Relaxed structures from a DFT study of C on In's site at the In core of the 30° Shockley partial in InP (F-43m)

They can include metastable forms and reference structures, such as a clean host or a free molecule. Learned potentials proposed many of the starting structures, and made any amorphous part.

The defect in the dipole's cell (CIn287P288, charge -1), relaxed in r2SCAN:
576
Lattice="22.3452 -20.4671 0.9988 21.172 20.4671 -0.9253 0 0 16.707" pbc="T T T"
P 13.004 9.801 -0.407
In 27.549 7.219 -0.25
P 27.516 9.772 -0.254
In 29.921 10.613 -0.346
In 15.424 10.668 -0.292
P 15.443 13.242 -0.285
P 17.893 6.392 -0.228
P 25.145 6.373 -0.194
In 20.311 7.231 -0.191
P 20.282 9.787 -0.208
In 22.695 10.631 -0.201
P 22.696 13.187 -0.163
In 25.103 14.035 -0.196
In 17.877 14.062 -0.184
In 25.219 3.819 -0.132
P 17.941 16.623 -0.098
P 25.126 16.59 -0.113
In 20.37 17.479 -0.065
In 15.862 0.439 0.039
In 22.965 0.413 0.022
P 13.524 -0.486 0.144
In 28.028 -2.952 0.23
In 13.551 -3.041 0.296
P 33.005 -3.719 0.383
In 11.18 -6.578 0.486
In 32.952 -6.308 0.482
P 11.228 -4.061 0.498
P 8.745 -7.31 0.62
In 6.346 -3.013 0.742
In 35.434 -2.919 0.869
P 6.383 -0.449 0.873
In 4.049 0.467 0.99
P 42.89 -0.426 1.08
In 40.477 0.431 1.122
P 4.401 3.001 1.244
P 35.602 -0.399 1.332
In 6.856 3.831 1.307
P 6.919 6.391 1.419
In 35.917 3.899 1.548
P 9.971 -0.644 1.641
P 35.967 6.443 1.57
In 9.358 7.209 1.616
P 11.89 2.919 1.72
P 33.527 3.097 1.713
In 31.172 7.219 1.666
P 31.147 9.777 1.715
In 11.792 10.678 1.664
In 14.301 3.825 1.847
P 14.242 6.385 1.762
P 28.771 6.377 1.825
In 16.663 7.241 1.845
P 16.644 9.804 1.808
In 26.312 10.626 1.841
In 28.831 3.82 1.894
P 21.525 6.38 1.905
In 23.936 7.224 1.896
P 23.904 9.781 1.884
In 19.067 10.641 1.876
P 19.082 13.202 1.908
P 26.305 13.181 1.878
In 21.499 14.05 1.932
P 31.276 -0.458 2.003
In 26.633 0.417 2.047
P 19.188 2.978 1.957
P 26.436 2.968 1.957
In 21.6 3.823 1.971
P 21.554 16.609 2.02
In 23.969 17.47 1.999
P 24.221 -0.434 2.101
In 12.244 0.407 2.147
In 19.361 0.427 2.135
In 21.924 -16.62 2.249
P 16.96 -0.429 2.186
P 19.512 -17.484 2.298
P 21.997 -14.062 2.334
In 24.417 -13.211 2.341
In 22.004 -6.387 2.337
P 21.944 -3.832 2.261
In 17.108 -2.983 2.299
In 24.359 -2.986 2.264
In 17.199 -13.19 2.405
P 24.444 -10.65 2.371
P 17.204 -10.638 2.429
In 19.613 -9.79 2.377
In 26.866 -9.805 2.416
P 19.591 -7.235 2.358
P 26.86 -7.244 2.383
In 14.757 -6.413 2.447
P 14.715 -3.857 2.409
P 29.242 -3.834 2.354
In 31.662 -2.954 2.402
In 33.511 0.642 2.384
In 29.281 -6.392 2.459
In 9.964 -3.109 2.482
P 31.725 -10.678 2.557
In 12.378 -9.836 2.563
P 12.362 -7.286 2.608
P 34.163 -7.21 2.598
In 7.538 -6.45 2.716
In 36.598 -6.399 2.823
P 7.56 -3.897 2.78
In 7.813 0.422 2.809
P 36.668 -3.841 2.926
In 39.109 -3.004 3.019
P 2.948 -0.437 3.093
In 0.554 0.436 3.14
P 39.363 -0.456 3.239
In 36.984 0.384 3.368
P 8.128 2.924 3.379
P 37.1 2.965 3.588
In 10.588 3.72 3.75
P 10.58 6.308 3.726
In 34.775 7.276 3.672
In 32.378 3.982 3.815
P 32.351 6.506 3.795
In 12.996 7.211 3.834
P 13.003 9.787 3.77
In 29.939 10.629 3.816
P 17.883 6.385 3.949
In 27.562 7.234 3.914
P 27.53 9.788 3.917
In 15.429 10.633 3.899
P 15.457 13.196 3.921
P 15.528 2.971 3.973
P 30.039 2.964 3.973
In 17.952 3.824 4.027
In 25.224 3.821 4.038
P 25.158 6.377 3.979
In 20.303 7.229 3.986
P 20.28 9.789 3.968
In 22.696 10.638 3.975
P 22.707 13.199 4.013
In 17.88 14.04 4.008
In 25.12 14.053 3.979
In 30.126 0.388 4.128
P 22.824 2.971 4.066
P 17.945 16.598 4.112
P 25.18 16.615 4.063
In 20.365 17.462 4.128
P 27.742 -0.453 4.203
P 20.607 -0.433 4.208
In 15.668 0.424 4.237
In 23.006 0.42 4.184
P 23.12 -17.475 4.333
In 25.545 -16.616 4.34
In 20.73 -2.985 4.344
In 18.317 -16.621 4.4
P 25.624 -14.057 4.433
In 20.8 -13.206 4.431
P 23.211 -7.242 4.435
In 18.385 -6.391 4.45
P 18.328 -3.838 4.381
P 25.569 -3.846 4.376
In 27.987 -2.997 4.414
P 13.227 -0.44 4.37
P 18.391 -14.062 4.477
In 28.051 -13.212 4.5
P 20.814 -10.647 4.463
P 28.089 -10.648 4.515
In 16.007 -9.796 4.529
In 23.23 -9.799 4.457
P 15.983 -7.247 4.521
In 25.63 -6.402 4.46
P 32.992 -3.73 4.548
In 13.481 -2.99 4.475
P 13.607 -10.653 4.626
In 30.517 -9.799 4.627
P 30.533 -7.223 4.565
In 11.119 -6.368 4.67
In 32.952 -6.318 4.66
P 11.063 -3.777 4.691
P 8.742 -7.281 4.791
In 6.43 -3.009 4.912
In 35.456 -2.973 5.017
P 6.716 -0.447 5.003
In 4.266 0.422 5.14
In 33.593 0.657 5.175
P 42.887 -0.446 5.29
In 40.509 0.432 5.362
P 4.432 2.978 5.414
P 35.836 -0.472 5.494
In 6.876 3.81 5.464
P 6.926 6.375 5.585
In 35.958 3.907 5.684
P 35.984 6.45 5.745
In 9.36 7.201 5.785
In 11.791 10.667 5.838
P 11.84 2.881 5.927
P 33.572 3.111 5.88
P 14.228 6.36 5.945
In 31.139 7.296 5.897
P 31.135 9.834 5.914
In 14.271 3.792 6.037
In 28.814 3.835 6.032
P 28.759 6.391 6.004
In 16.653 7.223 6.029
P 16.643 9.788 6.003
In 26.313 10.622 6.013
P 19.193 2.978 6.128
P 26.424 2.971 6.137
In 21.603 3.822 6.143
P 21.528 6.378 6.077
In 23.939 7.222 6.065
P 23.904 9.778 6.057
In 19.066 10.632 6.058
P 19.086 13.193 6.098
P 26.3 13.174 6.057
In 21.503 14.047 6.111
P 31.472 -0.379 6.223
P 21.561 16.607 6.205
In 23.975 17.477 6.166
P 16.983 -0.434 6.285
P 24.168 -0.443 6.311
In 19.381 0.428 6.272
In 26.555 0.42 6.28
In 21.925 -16.615 6.431
P 21.932 -3.836 6.45
In 24.343 -2.995 6.45
P 19.515 -17.479 6.475
P 22 -14.057 6.514
In 24.416 -13.2 6.52
P 24.445 -10.642 6.548
P 19.587 -7.234 6.544
In 21.999 -6.391 6.521
P 14.717 -3.857 6.537
P 29.257 -3.819 6.525
In 17.11 -2.986 6.457
In 17.216 -13.183 6.577
P 17.209 -10.632 6.614
In 19.617 -9.789 6.558
In 26.868 -9.8 6.596
P 26.865 -7.237 6.56
In 14.764 -6.41 6.607
In 29.288 -6.384 6.631
In 31.673 -2.913 6.564
In 12.098 0.394 6.566
P 31.723 -10.688 6.734
In 12.38 -9.822 6.705
P 12.365 -7.276 6.702
P 34.159 -7.223 6.774
In 7.537 -6.473 6.906
In 9.928 -3.107 6.92
In 36.596 -6.419 7.01
P 7.531 -3.922 6.999
P 36.654 -3.861 7.11
In 39.092 -3.007 7.21
P 2.977 -0.427 7.202
In 7.673 0.44 7.234
In 0.576 0.434 7.301
P 39.347 -0.456 7.46
In 36.987 0.455 7.561
P 8.084 2.961 7.581
P 9.926 -0.636 7.749
P 37.118 3.004 7.754
In 34.771 7.292 7.839
In 10.558 3.741 7.942
In 32.351 3.939 7.942
P 10.571 6.323 7.908
P 13.002 9.793 7.949
P 32.36 6.473 7.97
In 12.993 7.217 8.011
In 29.921 10.617 8.029
P 15.558 2.973 8.147
P 30.003 3.01 8.142
P 17.894 6.391 8.128
In 27.547 7.229 8.097
P 20.284 9.785 8.147
P 27.515 9.779 8.098
In 15.426 10.648 8.086
P 15.448 13.218 8.123
In 30.165 0.464 8.24
P 22.812 2.968 8.247
In 17.969 3.837 8.201
In 25.212 3.821 8.22
P 25.145 6.375 8.159
In 20.312 7.228 8.162
In 22.698 10.629 8.15
P 22.699 13.185 8.192
In 25.106 14.033 8.157
In 17.878 14.05 8.19
P 25.129 16.588 8.243
P 17.939 16.611 8.303
In 20.369 17.473 8.311
P 20.558 -0.428 8.401
P 27.797 -0.438 8.369
In 15.863 0.439 8.392
In 22.966 0.416 8.393
P 23.125 -17.477 8.51
In 25.553 -16.619 8.504
In 20.713 -2.981 8.528
P 13.524 -0.484 8.498
In 18.349 -16.614 8.585
P 25.625 -14.061 8.603
In 20.807 -13.202 8.613
P 20.821 -10.645 8.642
In 23.235 -9.796 8.637
P 23.218 -7.239 8.613
In 18.371 -6.386 8.631
In 25.636 -6.395 8.637
P 18.305 -3.83 8.563
P 25.577 -3.837 8.553
In 27.994 -2.989 8.582
P 18.398 -14.057 8.655
In 28.056 -13.226 8.669
P 28.086 -10.659 8.691
In 15.993 -9.791 8.707
P 15.963 -7.237 8.703
P 30.521 -7.232 8.74
P 32.961 -3.757 8.711
In 13.552 -3.039 8.652
P 13.581 -10.625 8.804
In 30.513 -9.809 8.805
In 11.182 -6.574 8.845
In 32.94 -6.343 8.834
P 11.229 -4.058 8.854
P 8.746 -7.306 8.982
In 6.349 -3.017 9.095
In 35.404 -3.01 9.18
P 6.385 -0.452 9.232
In 4.05 0.464 9.355
P 42.901 -0.433 9.481
P 35.692 -0.465 9.582
In 40.493 0.423 9.582
P 4.4 3 9.604
In 6.856 3.83 9.663
P 6.918 6.39 9.777
In 33.517 0.651 9.875
In 35.977 3.902 9.858
P 35.973 6.442 9.91
P 9.971 -0.644 9.998
P 33.56 3.124 10.03
In 9.358 7.208 9.972
In 11.793 10.675 10.018
P 11.89 2.92 10.074
P 14.242 6.384 10.118
In 31.166 7.234 10.102
P 31.145 9.787 10.104
In 14.301 3.824 10.2
In 28.798 3.857 10.227
P 28.759 6.404 10.185
In 16.665 7.235 10.206
In 23.934 7.225 10.248
P 16.649 9.797 10.18
P 23.904 9.78 10.237
In 19.071 10.636 10.234
In 26.312 10.626 10.196
P 26.307 13.181 10.232
P 19.187 2.976 10.311
P 26.421 2.971 10.314
In 21.597 3.823 10.326
P 21.524 6.378 10.258
P 19.088 13.196 10.274
In 21.505 14.045 10.29
P 31.358 -0.433 10.378
P 21.561 16.603 10.386
In 23.973 17.467 10.357
P 16.956 -0.43 10.542
P 24.22 -0.433 10.482
In 12.243 0.408 10.5
In 19.357 0.426 10.493
In 26.628 0.423 10.473
In 21.93 -16.621 10.614
P 21.945 -3.831 10.621
In 24.359 -2.986 10.633
P 19.517 -17.485 10.668
P 21.998 -14.062 10.697
In 24.418 -13.21 10.699
P 24.444 -10.649 10.729
In 19.615 -9.79 10.732
P 19.592 -7.235 10.714
P 26.859 -7.24 10.739
In 22.005 -6.387 10.697
P 29.233 -3.824 10.704
In 17.108 -2.983 10.657
In 31.654 -2.975 10.74
In 17.208 -13.19 10.751
P 17.206 -10.639 10.782
In 26.866 -9.803 10.771
In 14.757 -6.413 10.807
In 29.281 -6.389 10.807
P 14.714 -3.856 10.766
In 9.965 -3.108 10.838
P 31.724 -10.679 10.917
In 12.379 -9.835 10.931
P 12.362 -7.284 10.969
P 34.158 -7.211 10.954
In 7.539 -6.449 11.075
P 7.562 -3.897 11.135
In 36.576 -6.35 11.2
In 7.818 0.424 11.163
P 36.593 -3.768 11.33
In 39.057 -2.979 11.385
P 2.953 -0.439 11.462
In 0.562 0.435 11.524
P 39.173 -0.42 11.634
P 8.131 2.926 11.734
In 36.73 0.42 11.843
P 37.085 2.974 11.934
In 34.767 7.229 12.03
In 10.59 3.723 12.104
P 10.583 6.312 12.082
P 13.004 9.795 12.126
In 32.398 3.791 12.225
P 32.379 6.358 12.17
In 12.999 7.217 12.188
In 29.934 10.636 12.193
P 15.527 2.97 12.327
P 29.995 3.005 12.308
P 17.885 6.379 12.306
P 25.149 6.381 12.335
In 20.305 7.225 12.341
In 27.55 7.24 12.28
P 20.285 9.784 12.324
P 27.525 9.793 12.277
In 22.699 10.634 12.33
In 15.424 10.657 12.255
P 15.447 13.229 12.28
In 25.124 14.05 12.335
P 22.819 2.97 12.422
In 17.952 3.82 12.383
In 25.217 3.827 12.398
P 22.714 13.194 12.368
In 17.876 14.057 12.359
P 25.187 16.611 12.417
In 30.284 0.48 12.526
P 17.927 16.617 12.459
In 20.352 17.468 12.477
P 20.6 -0.437 12.567
P 27.876 -0.414 12.578
In 15.663 0.423 12.592
In 22.996 0.419 12.553
P 23.122 -17.475 12.699
In 25.546 -16.613 12.699
P 18.326 -3.846 12.737
P 25.601 -3.824 12.737
In 20.728 -2.99 12.704
P 13.224 -0.441 12.725
In 18.32 -16.623 12.764
P 18.378 -14.066 12.833
P 25.624 -14.054 12.791
In 20.791 -13.205 12.79
P 20.814 -10.646 12.819
In 23.231 -9.792 12.814
P 23.223 -7.232 12.792
In 18.38 -6.402 12.807
In 25.645 -6.383 12.821
In 13.48 -2.991 12.832
In 28.022 -2.962 12.785
In 28.051 -13.207 12.857
P 28.087 -10.641 12.872
In 15.999 -9.819 12.886
P 15.978 -7.266 12.877
P 30.523 -7.213 12.92
P 32.932 -3.747 12.886
P 13.601 -10.694 12.983
In 30.513 -9.791 12.985
In 11.118 -6.369 13.029
In 32.941 -6.332 13.015
P 11.063 -3.778 13.047
P 8.739 -7.277 13.155
In 6.434 -3.006 13.265
In 35.279 -2.784 13.373
P 6.726 -0.445 13.357
In 4.281 0.426 13.494
P 42.823 -0.436 13.643
In 40.427 0.434 13.713
P 4.439 2.982 13.769
In 6.881 3.816 13.818
P 35.119 -0.143 13.939
P 6.932 6.382 13.938
C 33.536 0.728 14.149
In 35.878 3.746 14.053
P 35.916 6.321 14.102
In 9.365 7.212 14.139
P 33.549 2.559 14.196
In 31.165 7.237 14.246
In 11.797 10.685 14.192
P 11.842 2.883 14.281
P 14.229 6.363 14.299
P 16.645 9.792 14.347
P 31.142 9.786 14.263
P 31.946 -0.122 14.441
In 14.273 3.795 14.391
In 28.803 3.844 14.407
P 21.526 6.377 14.434
P 28.76 6.395 14.358
In 16.653 7.226 14.38
In 23.935 7.223 14.425
P 23.902 9.778 14.415
In 19.068 10.635 14.407
In 26.309 10.62 14.374
P 19.089 13.196 14.44
P 26.3 13.173 14.415
P 19.192 2.976 14.484
P 26.419 2.968 14.487
In 21.603 3.822 14.501
In 21.505 14.048 14.459
P 21.564 16.608 14.544
In 23.977 17.478 14.512
P 16.975 -0.439 14.638
In 19.371 0.425 14.626
In 26.595 0.415 14.631
P 24.196 -0.44 14.657
P 19.502 -17.478 14.841
In 21.915 -16.609 14.788
P 21.939 -3.84 14.804
In 17.105 -2.992 14.811
In 24.353 -2.992 14.807
P 21.999 -14.05 14.87
In 17.154 -13.251 14.934
In 24.417 -13.186 14.875
P 24.46 -10.623 14.903
In 19.593 -9.815 14.912
P 19.581 -7.254 14.898
P 26.909 -7.189 14.916
In 21.994 -6.398 14.876
P 14.714 -3.867 14.891
P 29.363 -3.697 14.886
In 31.813 -2.759 14.945
In 12.103 0.397 14.922
P 17.182 -10.686 14.968
In 26.885 -9.763 14.951
In 14.761 -6.422 14.961
In 29.338 -6.296 14.99
P 31.729 -10.675 15.087
In 12.378 -9.843 15.059
P 12.363 -7.295 15.054
P 34.16 -7.2 15.128
In 7.532 -6.464 15.263
In 36.573 -6.312 15.333
In 9.928 -3.107 15.274
P 7.53 -3.916 15.355
P 36.594 -3.721 15.414
In 39.062 -2.959 15.54
P 2.974 -0.425 15.542
In 0.574 0.438 15.625
In 7.679 0.444 15.587
P 39.146 -0.401 15.763
In 36.717 0.487 15.928
P 8.088 2.964 15.934
P 9.929 -0.635 16.101
P 37.081 3.015 16.152
In 34.753 7.247 16.194
In 10.561 3.745 16.296
In 32.412 3.738 16.26
P 10.574 6.328 16.259
P 32.382 6.323 16.278
In 12.995 7.223 16.363
In 30.345 0.463 16.515
P 15.558 2.973 16.5
P 30.003 2.994 16.486
P 22.816 2.967 16.6
In 17.969 3.838 16.554
P 20.557 -0.431 16.747
P 27.905 -0.406 16.675
P 23.128 -17.474 16.856
In 18.316 -16.612 16.942
In 25.554 -16.613 16.854
P 18.303 -3.837 16.913
P 25.609 -3.821 16.902
In 20.71 -2.985 16.877
P 18.381 -14.058 17.011
P 25.628 -14.054 16.953
In 20.792 -13.201 16.963
In 28.059 -13.216 17.02
P 20.819 -10.644 16.994
P 28.094 -10.646 17.042
In 23.235 -9.791 16.988
P 23.229 -7.232 16.965
In 18.365 -6.395 16.981
In 25.649 -6.381 16.988
In 15.982 -9.812 17.057
P 15.958 -7.254 17.053
P 30.536 -7.207 17.095
P 13.575 -10.662 17.152
In 30.518 -9.788 17.154
